Calculated properties

crystal, space group, system, method, remark, result
Ni3AuSb8, R-3, "(0001) surface, 10.9 Å film", r2SCAN+rVV10, -, surface energy per unit area 1.29 J/m^2
K2SnBr4, No. 12, "(100) facet, film 18.6 angstroms in thickness", HSE06, -, surface energy per unit area 0.13 J/m^2
Pt2Pd7, P-31m, "neutral Pt vacancy, 27-atom cell, Pd-rich", LDA, doubtful: it includes the strain energy of another functional's geometry, defect formation energy 1.96 eV
CaZnSi, No. 194, "(11-20) facet, film 4.2 angstroms in thickness", LDA, -, surface energy per unit area 1.41 J/m^2
La2CoZnBi, P4/mmm, "neutral Zn-on-Bi antisite, 30-atom cell", PBEsol, -, density of states N(E) averaged over approximately EF ± 0.4 eV 0.522 states/eV per atom
rocksalt ThC, -, "(001) facet, film 7.9 angstroms in thickness", r2SCAN+SOC, -, E_vac − EF 2.63 eV
Ag5Al3, No. 115, "neutral boron interstitial defect (B_i), 32 atoms/cell", HSE06, -, density of states N(E) averaged over approximately EF ± 0.4 eV 0.235 states/eV per atom
Ti4Al3, No. 65, -, r²SCAN, -, cell length a 5.148 angstrom; b-axis length 8.910 angstrom; cell parameter along the c axis 4.935 angstrom; density ρ 3.996 g/cm3; mean NN distance 2.573 angstrom; average distance between Al and its 12 nearest neighbours 2.784 angstrom